DFT results

According to HSE06-D3(BJ)//r2SCAN+rVV10, the etch step (*N)(*O)2Si(OH) + H2O(g) → (*O)2Si(OH)2 + *NH (H2O breaking the Si-N back bond, with a neighbouring group of the surface as the proton's relay) on amorphous Si2N2O with 1.7 NH2, 3.4 OH and 3.4 NH per nm² (at the Si that starts bonded to O at 1.62, O at 1.63, O at 1.63 and N at 1.71 Å, whose 1.71 Å bond breaks, 1.18 nm² cell) (remark: not checked against measurements; its edge-sharing tetrahedra may be unusually reactive; one patch of a glass that a learned potential made; one site of one small amorphous model; the surface is metastable, as it has a lower form) has an E(product) − E(separated reactants) of -0.33 eV.
According to rev-vdW-DF2 on r2SCAN+rVV10 geometries, the reaction Ge-Se + H2O → Ge-OH + H-Se of one molecule with one Ge-Se bond in amorphous-phase GeSe (single site chosen for a low-energy product: bond length 2.4 Å, Ge under attack with 4 Se neighbors, departing Se with 2 Ge neighbors and a bond angle of 94°) (remark: the same calculation in r2SCAN+rVV10 missed its lab check on reaction energies; a learned potential made the glass) has a ΔE_r with respect to the isolated gas molecule and the empty glass host (exothermic if < 0) of 0.03 eV.
At the r2SCAN+rVV10//rev-vdW-DF2 level, SiH2Cl2* → SiH2Cl* + Cl* on CoSi(100) (Co/Si-terminated) with 3.2 nm⁻² of preadsorbed N,N'-dimethylacetamidinate (1.56 nm² cell, Me-amd: N,N'-dimethylacetamidinate) (remark: not checked against measurements; it may split as it lands; the layer rearranges into a lower form than its reference; the layer has a lower arrangement that the search missed; the slab's lower magnetic state isn't used) shows a reaction energy relative to isolated adsorbed species, without coadsorbate interactions of -1.06 eV.
According to rev-vdW-DF2, ligand dissociation over Al-terminated NiAl(100) (*Ni(CH3C(CH2)CH3) → *Ni + *CH3C(CH2)CH3) (remark: this method puts whole depositions too far uphill) has a reaction energy relative to isolated adsorbed species, without coadsorbate interactions of -0.01 eV.
At the r2SCAN+rVV10 level, the reaction SiH3* → SiH2* + H* (decomposition of an adsorbed fragment; the group's H moves to a surface Ge atom that is three or more bonds from its site, and its Si atom bonds to a surface Ge atom that is two bonds from its site) at the two atoms of one dimer (Ge-SiH3 and Ge-H) on otherwise clean Ge(001)-2×1 with an in-plane strain of +1.5% (2.64 nm² surface cell) (remark: not checked against measurements) shows a ΔE_rxn, product at the best site found of -0.19 eV.
At the r2SCAN+rVV10//rev-vdW-DF2 level, H loss from cyclo[CH2CH2CH2CHCH]* to the surface, giving cyclo[CH2CH2CHCHCH]* + H*, on Ir(100) (remark: not checked against measurements) shows a reaction energy relative to isolated adsorbed species, without coadsorbate interactions of -0.61 eV.
According to HSE06-D3(BJ)//r2SCAN+rVV10, the reaction GeCl3* + H* → GeCl2* + HCl(g) (elimination from an adsorbed fragment; the group's Cl leaves with the other site's H) at the two atoms of one dimer (Si-GeCl3 and Si-H) on 2×1-reconstructed Si(001) with all other surface sites terminated by H (2.36 nm² supercell) (remark: not checked against measurements) has a reaction energy to separated products at the most favourable site found of 2.12 eV.
According to optB88-vdW//rev-vdW-DF2, the decomposition of surface-bound CH3CH2OH to surface-bound CH2CH2OH and H on Mo(110) with 2.7 coadsorbed CH2CHCH2 per nm² (surface cell area 1.12 nm²) (remark: not checked against measurements) has a reaction energy relative to isolated adsorbed species, without coadsorbate interactions of -0.28 eV.
According to rev-vdW-DF2 on r2SCAN+rVV10 geometries, the reaction Hf-N + HCl → Hf-Cl + H-N of one molecule with one Hf-N bond in amorphous Hf2Si2O5N2 (at one 2.01 Å bond picked for a low transition state, with the attacked Hf bonded to 3 O and 2 N, and the leaving N to 4 Hf at angles of 96°, 103° and 151° to the bond) (remark: the same calculation in r2SCAN+rVV10 missed its lab check on reaction energies; a learned potential made the glass; other bonds change too; the search is unsure in glasses with a metal; the molecule falls apart with no barrier; the attacked bond doesn't fully break) has a ΔE_r with respect to the isolated gas molecule and the empty glass host (exothermic if < 0) of -1.02 eV.
According to RPBE//r2SCAN+rVV10, the reaction O-H* + O-AlEt2* → (O)2AlEt* + C2H6 (later ligand exchange; following O-H* + AlEt3 → O-AlEt2* + C2H6; the grafted Al is bonded to one O and one OH of the surface) on hydroxylated α-Al2O3(0001), with 15.3 bridging OH per nm² (1.37 nm² cell) (remark: not checked against measurements) has a ΔE_rxn (separated products, best site found) of -2.13 eV.
According to RPBE//rev-vdW-DF2, the reaction N2H4* → 2 NH2* on Ru(0001) precovered with 1.3 hfac per nm² (1.59 nm² cell, hfac: hexafluoroacetylacetonate) (remark: not checked against measurements) has a reaction energy relative to isolated adsorbed species, without coadsorbate interactions of -0.92 eV.
According to RPBE//rev-vdW-DF2, the AlH(CH3)2* → AlH(CH3)* + CH3* step on a mixed Al/Rh-terminated RhAl(110) slab carrying 3.0 co-adsorbed PF3 per nm² (surface cell area 1.01 nm²) (remark: this method puts whole depositions too far uphill; a bond is so stretched that an adsorbate may be little more than its pieces) has a reaction energy relative to isolated adsorbed species, without coadsorbate interactions of -0.35 eV.